First-principles data

## reaction Ru(CH2CHCHCH2)(PhEt)* → Ru(CH2CHCHCH2)* + PhEt* on Ru(0001) precovered with 1.3 PhEt per nm², 1.59 nm² cell, PhEt: ethylbenzene
RPBE//rev-vdW-DF2 results
remark: an earlier saddle may be higher; the reactant is unbound in this method, so this means little
activation barrier from the adsorbed reactant: 0.06 eV

## decomposition of surface-bound CH3CH2CHC to surface-bound CH3CHCHC and hydrogen adatom on Rh(211)
RPBE//rev-vdW-DF2 results
activation barrier from the adsorbed reactant: 0.28 eV

## reaction cyclo[C(CH2CH3)CH2CH2CHCH]* → EtCpH* + H* on Mo(110), EtCpH: 1-ethylcyclopentadiene
rev-vdW-DF2 results
remark: this method missed its lab check
activation barrier from the adsorbed reactant: 0.19 eV

## reaction Mo(N(CH3)2)2(NH)* → Mo(N(CH3)2)2* + NH* on Mo/N-terminated β-Mo2N(001)
optB88-vdW//rev-vdW-DF2 results
remark: the same calculation in rev-vdW-DF2 missed its lab check
activation barrier from the adsorbed reactant: 1.09 eV